First-principles data

Compound & Space group & System & Functional & Remark & Work function [eV] \\
\hline
(1 1 0)-oriented InLiO surface & P4/mmm, No. 123 & t_film = 10.7 Å & GGA-PBEsol & - & 4.2 \\
(1 0 0)-oriented CoNi6 surface & C2/m, No. 12 & t_film = 9.9 Å & vdW-DF & - & 4.3 \\
(1 0 0)-oriented TiNbO4 surface & Cmmm, No. 65 & t_film = 6.6 Å & GGA-PBEsol & - & 4.7 \\
Ge5SiAsP5 & - & neutral phosphorus monovacancy (V_P) (site 2 of 5) in a sheet, 36-atom supercell & GGA-PBE & doubtful & 5.0 \\